Computed values

Task: estimate the LDA result for MgNbCo2 [Fm-3m].
Answer: total magnetic moment per atom 0.06 μ_B/atom

Task: estimate the PBEsol result for the strontium calcium nickel fluoride SrCaNi4F12 [No. 12].
Answer: total magnetic moment per atom 0.44 μ_B/atom

Task: estimate the TPSS result for YV2O6 [P-31m].
Answer: total magnetic moment per atom 0.11 μ_B/atom

Task: estimate the HSE06 result for the Ta-Mn-Ir-Rh compound TaMnIrRh [No. 119] (remark: doubtful: it relaxed to a cell whose proportions differ from the given one's by over 8%).
Answer: total magnetic moment per atom 0.00 μ_B/atom